Simulation summary

- ZrO2(-111) (monoclinic), bare then modified, O ⟶ 2 F at 10.5 nm⁻², recoil ejection of ZrF from the surface, outward normal kick, whole ZrF moiety with shared ligands, anchored by 3 Zr-O, 4 Zr-F and 1 F-Zr bonds, Zr 4.33 Å below the highest atom, 1.33 nm² cell, 0 K: r2SCAN meta-GGA mean length of its Zr-O bonds to the surface before the kick 2.10 Å, mean length of its Zr-F bonds to the surface before the kick 2.21 Å, initial length of the F–Zr bond to the surface 2.09 Å, intragroup Zr-F bond length before the kick 2.09 Å, net charge of the group from Bader analysis before the impulse 2.01 e, atoms-in-molecules (AIM) charge on the kicked Zr before the impulse 2.75 e